DFT results

1. ZrMoS<sub>5</sub> (space group No. 107), under an applied pressure of 4 GPa: PBEsol electronic density of states near the Fermi level (within about 0.2 eV) 0.442 states/eV per atom
2. WMoC<sub>2</sub> (space group No. 25), uniaxial [010] strain of +1.6%: PW91 electronic density of states near the Fermi level (within about 0.2 eV) 0.188 states/eV per atom, ⟨v<sub>F</sub>⟩ 4.814 10⁵ m/s
3. V<sub>6</sub>OsGe (space group No. 200), uniaxial [110] strain of -1.5%: PBE density ρ 8.724 g/cm3, average nearest-neighbor distance 2.425 angstrom, minimum first-shell distance around Ge 2.646 angstrom, maximum first-shell Ge–neighbour separation r<sub>max</sub> 2.683 angstrom, avg. transverse strain ε<sub>T</sub> 0.480 %
4. CuAu-ordered InGaP<sub>2</sub> (space group No. 115), uniaxial [110] strain of +0.75%: GFN1-xTB (tight binding) energy relative to the unstrained structure 0.254 meV atom⁻¹, stress along the uniaxial loading direction (positive for tension) 0.456 GPa
5. silver (space group No. 166), uniaxial [1-100] strain of -1.5%: EAM (force field) energy relative to the unstrained structure 1.238 meV atom⁻¹, stress along the uniaxial loading direction (positive for tension) -1.532 GPa
6. HfWN (space group P31m): LDA lowest q = 0 optical phonon frequency ν<sub>opt</sub> (minus sign if imaginary) 108.7 cm^-1
7. ZrTiGe<sub>2</sub> (space group No. 51), biaxially strained by -2% in the (001) plane: PBEsol electronic density of states near the Fermi level (within about 0.4 eV) 0.498 states/eV per atom, energy relative to the unstrained structure 11.74 meV atom⁻¹, mean in-plane normal stress in the tension-positive convention -5.666 GPa
8. Pd2NiPtGe4 (space group Pm), -1.6% biaxial strain in the (001) plane: SevenNet-0 (machine-learned potential) V/N 15.7 Å^3/atom